{"formula": "cubic Nd2Zr2O7(211)", "sg": "Fd-3m", "xc": "r²SCAN", "NH3 adsorption energy with the functional used in this calculation [eV]": -1.48}